First-principles data

Calculations on magnesium nickel platinum oxide (MgNiPt2O6) (Cmmm, #65) with r²SCAN+U yield a modulus of elasticity in shear of 80.5 GPa and a Young's modulus E of 215 GPa.
With r²SCAN, we obtain for the La-Rh-Ir compound La2RhIr (Amm2, #38) a modulus of elasticity in shear of 21 GPa and a Young's modulus E of 59 GPa.
Calculations on SrBC2Cl (Ama2) with r²SCAN yield a modulus of elasticity in shear of 47 GPa and a Young's modulus E of 116 GPa.
Calculations on magnesium niobium oxide (Mg3Nb6O11) (P-3m1, #164) with r²SCAN yield a modulus of elasticity in shear of 95 GPa and a Young's modulus E of 246 GPa.
With GGA-PBE, we obtain for Nb2CAs MAX phase (P63/mmc) a modulus of elasticity in shear of 121 GPa and a Young's modulus E of 304 GPa.
Calculations on europium(II) metasilicate (Pm-3m, #221) with r²SCAN yield a modulus of elasticity in shear of 148 GPa and a Young's modulus E of 358 GPa.
Calculations on nickel manganese silicide (Ni2MnSi) (Fm-3m, #225) with r²SCAN yield a modulus of elasticity in shear of 40 GPa and a Young's modulus E of 112 GPa.
Calculations on gadolinium scandium beryllium silicide (GdScBe2Si2) (P-3m1, #164) with r²SCAN yield a modulus of elasticity in shear of 84.5 GPa and a Young's modulus E of 198 GPa.
Calculations on LiAuC2 (P-6m2) with r²SCAN yield a modulus of elasticity in shear of 26 GPa and a Young's modulus E of 67 GPa.
Calculations on potassium lithium gadolinium nitride (KLi2GdN2) (P-3m1, #164) with r²SCAN yield a modulus of elasticity in shear of 41.6 GPa and a Young's modulus E of 101 GPa.
Calculations on Zr2Co2In (P4/mbm) (no spin) with r²SCAN yield a modulus of elasticity in shear of 59 GPa and a Young's modulus E of 156 GPa.
With GGA-PBE, we obtain for tungsten nickel boride (WNiB) (Pnma, #62) a modulus of elasticity in shear of 161.4 GPa and a Young's modulus E of 413 GPa.